* monoclinic Sr6(O2)7 [C2/m]: r²SCAN enthalpy of formation -1.88 eV per atom
* hexagonal InNbS2(0001) surface [P-6m2]: r²SCAN specific surface energy 0.10 J/m²